BaRuO3 (space group P63/mmc), non-spin-polarized; r2SCAN meta-GGA; enthalpy of formation: -1.99 eV/atom
In15AlN16 (space group I-43m); r2SCAN+rVV10; enthalpy of formation: -0.22 eV/atom
BaTi4O9 (space group Pmmn); HSE06 hybrid DFT; enthalpy of formation: -3.23 eV/atom
NiWO4 (space group P-421m); r2SCAN+U; enthalpy of formation: -1.90 eV/atom; vs experiment: NiWO4 (P2/c): formation enthalpy -270.9 kcal/mol (298 K)
Ti6Ta3Sn4C6 (space group R-3m); r2SCAN meta-GGA; enthalpy of formation: -0.75 eV/atom
pyrochlore TlTaO3; DFT (PBEsol); enthalpy of formation: -2.29 eV/atom
LiGaSi2O6 (space group P21/c); r2SCAN meta-GGA; enthalpy of formation: -2.71 eV/atom
Sb2P9 (space group C2/c); vdW-DF3-opt2; enthalpy of formation: 0.06 eV/atom
BiAl(BO3)2 (space group R-3); r2SCANh; enthalpy of formation: -2.49 eV/atom
MgBe2(PO4)2 (space group C2/c); r2SCAN meta-GGA; enthalpy of formation: -2.75 eV/atom
Ba3SbTe (space group P3m1); r2SCAN+rVV10; enthalpy of formation: -1.35 eV/atom
MnAlSi2 (space group P4/nmm), no spin; r2SCAN meta-GGA; enthalpy of formation: 0.12 eV/atom
Mg3Ag5 (space group Cmmm); DFT-LDA; enthalpy of formation: -0.22 eV/atom
K2Ca6As (space group P-3m1); r2SCAN+rVV10; enthalpy of formation: -0.27 eV/atom
K2GeSi10 (space group Ama2); HSE06 hybrid DFT; enthalpy of formation: 0.03 eV/atom
Ca2MgIr2 (space group Immm); r2SCAN meta-GGA; enthalpy of formation: -0.43 eV/atom
Zr2N2Te (space group P42/nmc); r2SCAN meta-GGA; enthalpy of formation: -1.65 eV/atom
Li2Pd5H3 (space group I4/mmm); r2SCAN meta-GGA; enthalpy of formation: -0.21 eV/atom
cobalt blue (CoAl2O4); r2SCAN+U+rVV10; enthalpy of formation: -2.82 eV/atom; vs experiment: formation enthalpy -1948.9 kJ/mol, or -2.8856 eV/atom (298 K)
CsCuTeS7 (space group C2); r2SCAN+rVV10; enthalpy of formation: -0.26 eV/atom
MoO3 (space group P63); r2SCAN meta-GGA; enthalpy of formation: -2.06 eV/atom; vs experiment: MoO3 (Pnma): formation enthalpy -756 kJ/mol (298 K)
Hf3Zr3O10Se2 (space group Pc); r2SCAN meta-GGA; enthalpy of formation: -3.37 eV/atom
Nd3Cu3Sb4 (space group R-3m); r2SCAN+rVV10; enthalpy of formation: -0.82 eV/atom
CaYHf3N5 (space group R3m); r2SCAN meta-GGA; enthalpy of formation: -1.87 eV/atom